Computed values

* hexagonal GaN, Al_Ga-Ca_Ga complex, charge 0, spin 1/2, about C1 symmetry, nucleus: Ga with 4 N at 1.93 to 1.96 Å, 1.96 Å from the atom with the most spin: DFT-HSE06 (remark: the isotropic part lacks core polarization) ⁶⁹Ga A-tensor eigenvalue of least magnitude -93.8 MHz, intermediate-magnitude principal value of the ⁶⁹Ga hyperfine tensor -96.9 MHz, ⁶⁹Ga principal hyperfine coupling constant (largest in magnitude) -98.8 MHz
* cubic GaAs (#216), N_As at the Ga-core Lomer edge dislocation, Burgers vector 1/2⟨110⟩, line along ⟨110⟩, glide plane (001), core structure: 5/7 ring, one defect per 16.0 Å of line: DFT-r2SCAN (remark: the crystal between the cell's cores is strongly sheared) nearest-neighbor distance of N in bulk, q = 0 2.07 Å, Löwdin charge of N in the bulk, charge state 0 -0.71 e, V_rel in bulk (charge state 0) -29.3 Å^3
* In2O3 in the amorphous phase, O atom (bonded to 4 In; 2.82 Å from the defect) at interstitial H (charge -1; as a hydroxyl; nearest metals In at 2.5 Å, In at 2.6 Å, In at 2.6 Å, In at 2.7 Å and In at 3.0 Å): LAK on r2SCAN geometries (remark: such values missed their lab check; a learned potential made the glass; it may ionize in a larger cell; metals trap two of the electrons, and in HSE06 such forms are almost never as stable as charge +1; includes a lasting rearrangement of the glass) ¹⁷O quadrupolar coupling constant C_Q 2.61 MHz
* a-InZnO (In:Zn = 5:1), In atom (bonded to 5 O; 3.80 Å from the defect) at interstitial H (charge -1; as H on metal; nearest metals Zn at 1.8 Å, In at 2.0 Å, In at 3.3 Å, In at 3.3 Å and In at 3.4 Å): DFT-r2SCAN (remark: not checked against measurements; a learned potential made the glass; usually not the lowest form at this charge; without the cell's charged background, about 0.2 eV higher per unit of positive charge; with the core hole its sign may differ) initial-state In 1s core-level binding energy shift relative to the In average in the defect-free film 0.04 eV, In 1s BE shift (initial state only, same atom, defective minus pristine) -0.04 eV
* bare Ir(111) surface, band of the Ir-H stretch of IrH bonded to 9 Ir (2 modes per cell) at the reacting site after the step H2 → H* + H* (H2 dissociates at a bond to H), cell area 1.0 nm²: rev-vdW-DF2 (remark: not checked against measurements; the product may have lower forms) per-cell infrared absorption intensity for light polarized normal to the surface 0.1 km/mol
* CH3CH2I* → CH2CH2I* + H* on acac-precovered Ru(0001) (2.5 acac/nm²), 1.59 nm² cell, acac: acetylacetonate: optB88-vdW//rev-vdW-DF2 (remark: the same calculation in rev-vdW-DF2 missed its lab check on clean surfaces' barriers; an adsorbed state may be short-lived; the barrier may be too high, as the path starts above the reactants' lowest state) Ea of the reverse step, with the products adsorbed apart as the reference 1.07 eV
* the aqueous oxidation of the Si-Ge bond of SiH(GeH3)(OH)-GeH3 (a cluster model of SiGe) by H2O2 with HF, 3 further explicit waters, etchant at 1 mol/L, its parts already together, multistep oxidation: ωB97M-V/C-PCM//B3LYP-D4 (remark: this method missed its lab check; ωB97M-V's barriers for Ge and SiGe are far above those from measured etch rates) Gibbs free energy barrier at 25 °C (largest rise from the reactants or any preceding minimum) 80.6 kJ/mol, log10 of the Eyring rate constant per bond (s⁻¹) at 25 °C and 1 M preassociated etchant -1.3
* wurtzite AlN (#186), Ru_Al, charge -2, spin 3/2, about C3v symmetry, nucleus: N with 4 Al at 1.88 to 1.90 Å, 3.35 Å from the atom with the most spin: DD-PBE0 on HSE06 geometries isotropic part of the nitrogen-14 hyperfine tensor 1.40 MHz, nitrogen-14 anisotropic hyperfine parameter (A∥ − a)/2 0.27 MHz, ¹⁴N nuclear quadrupole coupling constant -0.10 MHz, site spin magnetisation (Voronoi-cell integration) 0.015 electrons
* atomic layer deposition (thermal) of nickel on Ni(111) from Ni(iPr-dad)2, first O2 and then NH3, doses: 10 Pa for 2 s then 100 Pa for 10 s then 100 Pa for 10 s, with 5 s purges, iPr-dad: 1,4-diisopropyl-1,4-diazabutadiene: a mean-field microkinetic model on optB88-vdW//rev-vdW-DF2 (worse than guessing on published processes) (remark: this model missed its lab check; the model has no sink for the precursor's carbon, so any that stays limits growth; no sign that the precursor is stable; saturation is unsure, as dense layers rebuild the surface) high-temperature end of the ALD window for a scan from 50 to 400 °C 400 °C
* oxygen vacancy with an added hydrogen atom near the interface of amorphous Al2O3 deposited on β-Ga2O3(-201), 5.0 Å from interface 1 on the amorphous Al2O3 side: TASK (remark: one site in one model; the passivant doesn't stay bonded at the defect; the same calculation in HSE06 missed its lab check) (+3/+1) trap energy level above the β-Ga2O3 valence band (ET − EV) 2.23 eV
* beta-Si3N4, B_Si-Si_N complex, N site in a shell of 3 Si, mean radius 1.73 Å, charge states -1 and -2 with net moments of 1 μB and 0 μB respectively, the -2 state being metastable: DFT-r2SCAN (remark: one charge is never the lowest (negative U); the same atoms are lower as another defect; such barriers missed their lab check, and real ones can be far lower) classical electron capture barrier at charge -1 from the configuration coordinate diagram 0.00 eV, Eb (Marcus), electron capture, q = -1 0.00 eV
* a Ge dangling bond (backed by three Ge) near the interface of HfO2 on Ge(001), 0.7 Å into the Ge from interface 2, the lower (001) face of Ge against HfO2, total charge 0, reaction: among the atoms of Ge• + HCl, a step that breaks Ge-Ge, Hf-O and O-H and forms Ge-H and Hf-Cl: DFT-HSE06 (remark: one path at one site in one model; an end point may not be fully relaxed; the path dips below its end; the products have a lower arrangement; not checked against measurements) reaction energy, ΔE 2.12 eV